First-principles data

Within DFT (PBE), ZrTiCrN3(0 1 0) surface (Imm2) (6.6 Å slab) is found to have a surface energy per unit area of 1.11 J/m2.
Within PBE+D3(BJ), a 2D slab of ordered WSe1.5S0.5 (Cm) (2L) (remark: doubtful) is found to have an electron affinity χ of 4.04 eV.
Within HSE06 hybrid DFT, a Sb_{Ti} center in Ti2ZrPb3O9 (Cmm2) (1/4 substitution) is found to have a calculated widest band gap in the vicinity of the Fermi level of 1.497 eV, a calculated HOMO-LUMO energy gap ΔEHL of 1.007 eV, a total spin magnetic moment of the cell of 1 μB and a highest spin moment of any atom of 0.114 μB.
Within DFT-LDA, ordered MoS1.25Se0.75 (Pm) is found to have a formation energy from the elements of -0.94 eV atom⁻¹.
WMoCuLi2O8 (P1) was studied in DFT (PBE), where its mean bond length at the Mo site for 5-fold coordination equals 1.891 Å.
A 2D slab of PtPBr (P3m1) (layer number N = 1) was studied in PBE+D3(BJ), where its formation energy from the elements equals -0.21 eV atom⁻¹.
Within DFT (PBE), the (0001) surface of Mn3Ge (P63/mmc) (8.3 Å film) is found to have a near-Fermi-level density of states (DOS, window half-width ≈ 0.2 eV) of 1.175 states/eV per atom, a spin polarisation near the Fermi level of -2.19 % and a highest spin moment of any atom of 2.493 μB.
Within MS2, an O_{i}× center in potassium molybdate(VI) (Fd-3m) (vs. pure elements, 28 atoms/cell) (remark: doubtful: it includes the strain energy of another functional's geometry) is found to have a ΔEf of 0.80 eV.